Calculated properties

hydrogen loss from adsorbed SiH3I (SiH3I* → SiH2I* + H*) on the Si/Ti-terminated C54-TiSi2(131) slab with bulk axes a < b < c by rev-vdW-DF2 (remark: this method missed its lab check; it probably has a faster way to split) => barrier height from the adsorbed reactant to the transition state 0.02 eV, apparent activation barrier, referenced to the gas-phase reactant -1.74 eV
SiH(NMe2)3 adsorbed on bare monoclinic HfO2(-111), coverage 0.76 × 10¹⁴ cm⁻², molecular state by r2SCAN+rVV10 => shortest bond from adsorbate N to surface Hf 2.42 Å, shortest bond from adsorbate H to surface Hf 1.99 Å, shortest bond from adsorbate Si to surface O 1.76 Å, maximum change in Si–N bond length upon adsorption 0.197 Å, maximum change in Si–H bond length upon adsorption 0.082 Å, maximum change in C–N bond length upon adsorption 0.041 Å
electron-impact ion-pair formation from gas-phase WCl4Br giving WCl4⁺ and Br⁻ by ωB97M-V//ωB97X-D3(BJ) (remark: not checked against measurements) => reaction threshold energy from thermochemistry at 0 K 6.95 eV
OH-terminated amorphous Al2O3 (7.2 OH nm⁻²), reaction triazole → C2H2N3* + H* (by N-H scission; triazole = 1,2,4-triazole), 1.11 nm² surface unit cell, gas-phase pressure of 10 Pa by transition-state theory on rev-vdW-DF2//r2SCAN+rVV10 (remark: this method missed its lab check on sticking probabilities; includes a surface proton's move; one patch of a glass that a learned potential made; other bonds change too; the slab has a lower form; with estimated vibrations) => decadic logarithm of the rate coefficient in s⁻¹ for reaction out of the adsorbed state at 250 °C 4.4
gas-phase ligand-exchange reaction Hf(CH3O)4 + Si2H6 → HfH(CH3O)3 + CH3OSiH2SiH3 by transition-state theory with Eckart tunneling on ωB97M-V//ωB97X-D3(BJ) (remark: not checked against measurements) => log10 k at 100 °C (high-pressure limit, k in cm³ molecule⁻¹ s⁻¹) -19.6, log10 k at 200 °C (high-pressure limit, k in cm³ molecule⁻¹ s⁻¹) -18.1, log10 k at 300 °C (high-pressure limit, k in cm³ molecule⁻¹ s⁻¹) -17.3, log10 k at 400 °C (high-pressure limit, k in cm³ molecule⁻¹ s⁻¹) -16.7
wurtzite Al0.75Sc0.25N with P on 2.08% of the anion sites, stress-free, one quasi-random Al36Sc12PN47 cell by r2SCAN+rVV10 => static k value perpendicular to the c-axis at fixed strain 9.23, static dielectric constant along c at fixed strain 12.40
reaction Mo(CO)4(PF3)(g) → Mo(CO)4(g) + PF3(g) by B2GP-PLYP-D3(BJ)//ωB97X-D3(BJ) (remark: not checked against measurements) => 0 K bond dissociation energy 1.65 eV
isolated W atom on suspended pristine graphene by r2SCAN+rVV10 (remark: this method missed its lab check) => −ΔE_ads at the most stable site, relative to the free atom 0.59 eV, transition-state energy relative to the isolated atom, for passage through the sheet 5.13 eV, energy relative to bulk W at its deepest site 7.77 eV, energy relative to bulk W at the transition state for passing through 13.49 eV
GaN (gallium mononitride) [P63mc], Al_Ga at the (0001) extrinsic stacking fault, charge state 0 by PBEsol on r2SCAN geometries (remark: not checked against measurements) => E_seg at the site nearest the fault plane, negative for binding 0.016 eV, minimum segregation energy among sites near the fault, negative if attractive 0.001 eV
substitutional Co on the Si site at the Si-terminated CoSi2(111)/N-terminated WC-type TaN(0001) coincidence interface, antisite at the most stable site, one per 0.86 nm², 7:12 coincidence cell, 10.9° rotation, TaN strained by -2.2% and -2.2% by r²SCAN (remark: an idealized interface, with no sites tried inside the TaN; a lower structure may exist; the clean interface may be only metastable) => Co antisite to nearest Si separation 2.28 Å, distance from the Co antisite atom to the nearest other Co atom 2.48 Å, Bader charge of the Co antisite -0.27 e, Co antisite Hirshfeld magnetic moment 0.60 μ_B, volume of the Voronoi polyhedron around the Co antisite atom 11.0 Å³
gas-phase dissociation GaMe2(OiPr) → GaMe(OiPr) + CH3 by CCSD(T)//ωB97X-D3(BJ) (remark: not checked against measurements) => 0 K bond dissociation energy 3.25 eV
phosphosilicate glass (P/Si molar ratio 0.125, simulated as Si32P4O74), one Ne atom, diffusion bottleneck of a single cell, in an Si9P1O10 ring, centered 2.15 Å from the closest atom of the guest-free glass, closest contact d(Ne–O) = 2.46 Å by PBE0-D3(BJ) on r2SCAN+rVV10 geometries (remark: not checked against measurements; the glass is a bond-switching model) => gas permeation barrier, taken as the maximum insertion energy along the easiest path through the glass with respect to the free gas 0.38 eV, diffusion activation energy ED (maximum along the most favourable pathway through the glass, measured from the most stable site) 0.45 eV
wurtzite ZnO doped with 25% Cd on the cation sites, (0001) film, +3% epitaxial strain, one Zn36Cd12O48 SQS supercell by PBEsol (remark: not checked against measurements; the gap is narrow, which makes responses unsure) => c-axis longitudinal speed of sound under open-circuit conditions 5.17 km/s
amorphous In-Ga-Zn oxide (In:Ga:Zn = 1:1:4), Ga atom (bonded to 4 O; 3.82 Å from the defect) at an O vacancy (charge 0; the missing O was bonded to 2 In and 2 Zn; nearest metals In at 1.8 Å, In at 2.2 Å, Zn at 2.4 Å, Zn at 3.0 Å and Zn at 3.4 Å) by r²SCAN (remark: not checked against measurements; a learned potential made the glass; it may ionize in a larger cell; with the core hole its sign may differ) => initial-state Ga 1s core-level binding energy shift relative to the Ga average in the defect-free film -0.22 eV, Ga 1s binding energy shift in the initial-state approximation, relative to the same atom without the defect -0.02 eV
amorphous SiO2 with 4.1 OH per nm², (dimethylamino)dimethyl(3,3,3-trifluoropropyl)silane adsorbed, 1.45 nm² cell by r2SCAN+rVV10 (remark: one patch of a glass that a learned potential made; the slab has a lower form) => change in the cell's dipole moment on adsorption (positive if its positive end points outward) 0.13 e Å, ZPE correction to the adsorption energy 0.03 eV, harmonic ΔS of adsorption at 250 °C and 1 bar -220 J/(mol K)
isolated neutral Ni–Bi atom pair, state: lowest found, energy reference: free atoms by scalar-relativistic MP2 (remark: not checked against measurements; lacks spin-orbit coupling, which matters here) => two-body interaction energy at 1 Å separation 196.2 eV, two-body interaction energy at 1.1 Å separation 122.9 eV, two-body interaction energy at 1.2 Å separation 76.43 eV, two-body interaction energy at 1.3 Å separation 47.33 eV, two-body interaction energy at 1.4 Å separation 29.01 eV, two-body interaction energy at 2.2 Å separation -1.502 eV
reaction Co(iPr-amd)2* → Co(iPr-amd)* + iPr-amd* on Al/Co-terminated CoAl(110), iPr-amd: N,N'-diisopropylacetamidinate by optB88-vdW//rev-vdW-DF2 (remark: the same calculation in rev-vdW-DF2 missed its lab check; the program warned about an electronic state; the saddle has no imaginary mode on a rigid slab; DFT didn't follow the whole path) => barrier height from the adsorbed reactant to the transition state 0.81 eV
Si4O5N2 on (001) silicon, Si dangling bond (backed by three Si, a centre of the Pb family) with added S near the interface, located in Si, interface 1 at a distance of 0.9 Å by r²SCAN (remark: one site in one model; one charge is only metastable; a lower structure may be missing; the passivant also bonds to other atoms; a nearby site is lower; a lower state of another sort isn't counted; includes a wider rearrangement of the stack; the same calculation in HSE06 missed its lab check) => defect level (+1/0) above EV of silicon 1.26 eV
SiF3N(CH3)2(ads) on PtSi(011) (b < a < c setting) with outermost Si layer by detailed balance with unit sticking on r2SCAN+rVV10//rev-vdW-DF2 (remark: the same calculation in rev-vdW-DF2 missed its lab check on binding energies) => log10 of the thermal desorption rate constant k_des in s⁻¹ at 200 °C 7.5, log10 of the thermal desorption rate constant k_des in s⁻¹ at 300 °C 9.4, log10 of the thermal desorption rate constant k_des in s⁻¹ at 400 °C 10.6
reaction FeF(CO)2(g) + e⁻ → Fe(CO)2⁻(g) + F(g) by B2GP-PLYP-D3(BJ)//ωB97X-D3(BJ) (remark: not checked against measurements; a ground state's spin is unsure; spin-contaminated) => reaction threshold energy from thermochemistry at 0 K 4.03 eV
subsurface O interstitial in NiAl(110) (Al/Ni termination), weakest-bound O at 5.7 atoms/nm² (4/cell), most stable site at 2.15–4.3 Å depth, others still adsorbed by rev-vdW-DF2 => largest shift in a host atom's position caused by all oxygen atoms in the cell 0.61 Å, energy cost of the host-lattice distortion caused by all O atoms in the cell together 2.10 eV
fragmentation of an isolated FeCl2(CO) molecule into FeCl2⁻ and CO upon electron attachment by ωB97M-V//ωB97X-D3(BJ) (remark: not checked against measurements) => reaction threshold energy from thermochemistry at 0 K -1.65 eV
Rh(CO)⁺ + NO + 2e⁻ channel in electron ionization of gas-phase Rh(CO)(NO) by B2GP-PLYP-D3(BJ)//ωB97X-D3(BJ) (remark: not checked against measurements) => reaction threshold energy from thermochemistry at 0 K 10.76 eV
thermal ALD of rhodium on Rh(211) with [RhCl(PF3)2]2 as the precursor, followed by O3 and then H2, doses: 10 Pa for 2 s then 100 Pa for 10 s then 100 Pa for 10 s, with 5 s purges by a mean-field microkinetic model on RPBE//rev-vdW-DF2 (worse than guessing on published processes) (remark: this model missed its lab check; every site acts as a step edge in the model; unlimited, CVD-like growth from an endless supply of gas; the outcome rests on a by-product's vapour pressure, which is very unsure) => net number of Rh atoms deposited per unit area per cycle at 400 °C 79 atoms/nm²